First-principles data

Q: What does r2SCAN+rVV10 give for C₁₂H₉ClN₄O₃ (Cc)?
A: The C–Cl nearest-neighbor distance is 1.74 Å.

Q: What does r2SCAN+rVV10 give for C₄H₆Ag₂F₆O₇S₂ (P1̄)?
A: The ratio of bulk modulus to shear modulus is 2.71, the speed of sound (longitudinal) is 2.95 km s⁻¹, the shear sound velocity is 1.47 km s⁻¹, the mean sound velocity v_m is 1.65 km s⁻¹, the Debye characteristic temperature is 220 K and the theoretical minimum κ_L is 0.66 W/mK.

Task: estimate the r2SCAN+rVV10 result for SrSnOSe (Pnma).
Answer: conduction-band effective mass along b 0.30 mₑ, electron effective mass along a 1.4 mₑ and electron effective mass along the c axis 1.5 mₑ

Q: What does r2SCAN give for Y₃Ir₂Cu₂Si₄ (Immm)?
A: The unscreened plasma frequency is 3.90 eV, the √⟨v_F²⟩ is 4.61 ×10⁵ m/s, the product of resistivity and mean free path is 15.8 ×10⁻¹⁶ Ω m², the ω_p,min is 3.79 eV, the maximum plasma frequency is 4.05 eV and the ρ × λ (best axis) is 15.1 ×10⁻¹⁶ Ω m².

Q: What does r2SCAN give for Cs2RbMgH5 (Immm)?
A: The calculated energy gap is 2.52 eV.

Q: What does r2SCAN+U+rVV10 give for MnH₂Cl₂ (C2/m)?
A: The μ_0M is 0.61 T.

Q: What does r2SCAN+rVV10 give for La₄PCl₅ (C2/m)?
A: The average Bader volume of La is 24.0 Å3, the average Bader volume of P is 29.7 Å3 and the average Bader volume of Cl is 33.0 Å3.

Task: estimate the r2SCAN+rVV10 shifted to the HSE06 gap result for Ca₅Ge₂Te₂ (Cmce).
Answer: calculated absorption onset energy minus bandgap 0.15 eV, photon energy hν at the 10 per micron onset of direct absorption 1.94 eV, absorption coefficient at 589 nm from direct transitions 7.4 per μm and ideal solar cell efficiency η (thickness L = 0.5 μm, direct absorption) 26.5 %

Q: What does r2SCAN+rVV10 give for La6IrS5 (C2/m)?
A: The calculated energy gap is 0.00 eV.

Q: What does r2SCAN give for Zr3TiN4 (Pm-3m)?
A: The volume-specific absorption cross-section σ_abs/V of a small sphere in H₂O (400–700 nm) is 58 μm²/μm³ and the volume-specific absorption cross-section σ_abs/V of a small sphere in H₂O (700–1350 nm) is 1.3 μm²/μm³.

Q: What does HSE06 give for WFeSn (F-43m)?
A: The calculated min. direct gap is 1.67 eV, the calculated E_g (with SOC) is 0.82 eV and the calculated smallest direct gap including spin–orbit coupling (SOC) is 1.40 eV.

Q: What does r2SCAN+rVV10 shifted to the HSE06 gap give for SiH₂Se (Pnna)?
A: The real part of the refractive index for E ∥ a at 589 nm is 2.09, the index of refraction along b at a wavelength of 589 nm is 2.03 and the n (E ∥ c, λ = 589 nm) is 1.99.